First-principles data

Q: What does HSE06 give for a 2D sheet of GaSnSbTe₄ (remark: doubtful: the k-points may have missed a band edge, or a crossing of bands)?
A: The valence band maximum below the vacuum level is 4.5 eV.

Q: What does PBE give for a 2D sheet of diphosphorus triselenide?
A: The valence band maximum below the vacuum level is 5.4 eV.

Task: estimate the PBEsol result for a 2D sheet of lead diiodide.
Answer: valence band maximum below the vacuum level 6.3 eV

Task: estimate the HSE06 result for a sheet of ZrAsBr (+2% biaxial strain in its plane) (remark: doubtful).
Answer: valence band maximum below the vacuum level 6.9 eV

Task: estimate the WC result for a 2D sheet of GeBi₂S₂Te₂ (ΔL/L0 = +3.2% along the in-plane direction orthogonal to a shortest lattice vector, other dimensions clamped) (remark: doubtful).
Answer: valence band maximum below the vacuum level 5.5 eV

Q: What does HSE06 give for a 2D sheet of TiZrSnS₆?
A: The valence band maximum below the vacuum level is 7.0 eV.

Q: What does PBEsol give for a 2D sheet of Sn₄S₅Se₃ (biaxially strained in plane by +2.4%) (remark: doubtful)?
A: The valence band maximum below the vacuum level is 6.3 eV.

Task: estimate the PBEsol result for a 2D sheet of MoSSe (remark: doubtful).
Answer: valence band maximum below the vacuum level 5.3 eV